First-principles data

formula; theory; remark; result
amorphous Ge20As31Se29S20; r2SCAN with HSE06's shift; "a learned potential made the glass; this method failed a lab check: Tauc gap, between like materials"; calculated Tauc optical gap 1.42 eV
amorphous (SiO2)0.907(Al2O3)0.093; HSE06; a learned potential made the glass; calculated E_g including tail states 6.05 eV
amorphous As5Te78S17; r2SCAN with HSE06's shift; a learned potential made the glass; refractive index n at λ = 1550 nm 4.662
amorphous Si24Ge15Sb10S51; r2SCAN+rVV10; a learned potential made the glass; "mass density 2.772 g cm⁻³; Young's modulus 18.5 GPa; mean coordination number 2.87; bond length averaged over all bonds 2.298 angstrom; E_form -0.385 eV atom⁻¹"
amorphous Si0.81Ca0.19O1.385N0.284; r2SCAN; a learned potential made the glass; DC dielectric constant 6.71
amorphous As40Te17Se43; r2SCAN with HSE06's shift; a learned potential made the glass; refractive index n at λ = 1550 nm 3.187
amorphous (SiO2)0.71(SrO)0.29; r2SCAN with HSE06's shift; a learned potential made the glass; "calculated Tauc optical gap 6.19 eV; refractive index n at λ = 633 nm 1.562"
amorphous (Al2O3)0.289(Ta2O5)0.273(HfO2)0.438; r2SCAN with HSE06's shift; a learned potential made the glass; "calculated Tauc optical gap 4.99 eV; refractive index n at λ = 633 nm 1.957"
amorphous Si0.72Ca0.17Y0.11O1.021N0.503; r2SCAN with HSE06's shift; a learned potential made the glass; "calculated Tauc optical gap 5.16 eV; refractive index n at λ = 633 nm 1.750"
amorphous (Ga2O3)0.333(HfO2)0.667; r2SCAN+rVV10; a learned potential made the glass; "mass density 7.463 g cm⁻³; Young's modulus 123 GPa; average cation coordination number 5.44; bond length averaged over all bonds 2.015 angstrom; E_form -2.92 eV atom⁻¹"
amorphous Si29Sb22Te49; r2SCAN with HSE06's shift; a learned potential made the glass; refractive index n at λ = 1550 nm 3.768
amorphous (SnO2)0.52(ZnO)0.324(Ga2O3)0.11(In2O3)0.046; r2SCAN with HSE06's shift; a learned potential made the glass; "calculated Tauc optical gap 2.32 eV; refractive index n at λ = 633 nm 2.047"
amorphous (Al2O3)0.454(SiO2)0.462(Y2O3)0.085; r2SCAN with HSE06's shift; a learned potential made the glass; "calculated Tauc optical gap 6.16 eV; refractive index n at λ = 633 nm 1.654"
amorphous (Ga2O3)0.326(SnO2)0.394(In2O3)0.189(WO3)0.091; r2SCAN+rVV10; a learned potential made the glass; "mass density 6.174 g cm⁻³; Young's modulus 110 GPa; average cation coordination number 5.25; bond length averaged over all bonds 2.011 angstrom; E_form -1.90 eV atom⁻¹"
amorphous As32Te42Se26; r2SCAN with HSE06's shift; a learned potential made the glass; refractive index n at λ = 1550 nm 4.123
amorphous (In2O3)0.399(GeO2)0.364(SnO2)0.238; r2SCAN with HSE06's shift; a learned potential made the glass; refractive index n at λ = 633 nm 2.020